Calculated properties

| Compound | Symmetry | Method | Remark | Energy of formation [eV/atom] | lab value |
|---|---|---|---|---|---|
| Pb6STe4Se | Cm | MACE-MPA-0 (machine-learned potential) | - | -0.46 | - |
| NiOsAl4B4 | P4/m | vdW-DF-cx | doubtful: it includes the strain energy of another functional's geometry | -0.23 | - |
| AuSnBi | R3 | PBEsol | - | -0.04 | - |
| ordered Cs0.5Na2.5Bi | P3m1 | PBEsol | - | -0.37 | - |
| ordered Mg0.25Zn0.5Cd0.25O | Pmmm | RPA@r2SCAN | doubtful: it includes the strain energy of another functional's geometry | -1.85 | - |
| Hf3Ir5 | Pbam | LDA | doubtful: it includes the strain energy of another functional's geometry | -0.88 | - |
| Zr3ON | R3c | BLYP | doubtful: it includes the strain energy of another functional's geometry | -1.89 | - |
| Co7Cu2Ag | Amm2 | r2SCAN | - | 0.16 | - |
| Bi3GaS3Te3 | Pm | LAK | doubtful: it includes the strain energy of another functional's geometry | -0.31 | - |
| LaY3Zn3Ga | R3m | r2SCAN+SOC | doubtful: it includes the strain energy of another functional's geometry | -0.44 | - |
| Pb3SnSe3Te | P4mm | PET-OMat-S (machine-learned potential) | - | -0.49 | - |
| V8Sn | I4/mmm | MS0 | doubtful: it includes the strain energy of another functional's geometry | -0.05 | - |
| RhAlIn2 | Pnma | PBEsol | - | -0.32 | - |
| CsBrF2 | P63/mmc | r2SCAN+D4 | doubtful: it includes the strain energy of another functional's geometry | -1.97 | - |
| Zr3IrGa5 | P-62m | r2SCAN | - | -0.75 | - |
| ZnSiO3 | R3c | HSE06 | - | -2.18 | ZnSiO3 (phase not stated): formation enthalpy -2.616 eV/atom |